surface-chlorinated monoclinic HfO₂(1̄11) (Cl coverage: 9.2 atoms/nm²), reaction Hf(hfac)3* + Cl* + Hhfac(g) → Hf(hfac)4* + HCl(g) at a top Hf atom (originally bonded to 4 O and 3 Cl), 1.31 nm² cell / RPBE//r2SCAN+rVV10 (remark: not checked against measurements; a state may be metastable; crowded by its periodic images; includes the strain of a crowded layer; may include a rearrangement of the surface) / reaction energy ΔE for taking up the ligand 0.45 eV
fluorinated α-Al2O3(0001), with 10.2 F per nm², reaction Al* + pyridine(g) → Al(py)* (py = pyridine) at a top Al atom (originally bonded to 3 F and 3 O), in a rebuilt form of the surface, 1.37 nm² cell / RPBE//r2SCAN+rVV10 (remark: not checked against measurements; a state may be metastable; the starting site has a lower form; the surface has many rebuilt forms, and lower ones may exist) / reaction energy ΔE for taking up the ligand -1.37 eV